DFT results

| Compound | Symmetry | System | Functional | Remark | Surface energy γ relative to the bulk crystal and gas-phase H2 [J m-2] |
|---|---|---|---|---|---|
| R8 Ge | - | (11-20)-oriented surface, d_slab = 17.5 Å, hydrogen termination | DFT (LDA) | doubtful: it includes the strain energy of another functional's geometry | 0.169 |
| SnSi2Ge3 | P3m1 | (11-20) surface, 8.1 Å film, hydrogen-capped | DFT-PBEsol | - | 0.210 |
| orthorhombic ordered Sn0.5Ge0.5 | Pmma | (001)-oriented surface, d_slab = 12.3 Å, hydrogen termination | DFT-PBEsol | - | 0.779 |
| 3C-SiC | - | (110)-oriented surface, d_slab = 9.3 Å, hydrogen termination | DFT (LDA) | doubtful: it includes the strain energy of another functional's geometry | -0.180 |
| zinc-blende Si0.5Ge0.5 | - | (110)-oriented surface, d_slab = 9.8 Å, hydrogen termination | PBE+D2 | doubtful: it includes the strain energy of another functional's geometry | 0.402 |
| tetragonal ordered Sn0.25Si0.25Ge0.5 | I-42d | (110)-oriented surface, d_slab = 8.4 Å, hydrogen termination | RPBE | doubtful: it includes the strain energy of another functional's geometry | 0.331 |
| bct C | I4/mmm | (101)-oriented surface, d_slab = 6.5 Å, hydrogen termination | DFT-PBE | doubtful: it includes the strain energy of another functional's geometry | -0.664 |
| rhombohedral ordered Sn0.5Ge0.25Si0.25 | R3m | (11-20)-oriented surface, d_slab = 6.3 Å, hydrogen termination | PET-OMat-S (machine-learned potential) | - | 0.104 |